Computed values

r²SCAN-L predicts that Au5SiSb in P4/mmm (remark: doubtful) has a mean density of states in a window of roughly ±0.4 eV centred on EF of 0.285 states/eV per atom.
SCAN+rVV10 gives neutral hydrogen in an interstitial position in Ga2Al3As4Sb in Imm2 (30-atom cell, from the pure elements) (remark: doubtful: it includes the strain energy of another functional's geometry) an E_f of 1.85 eV.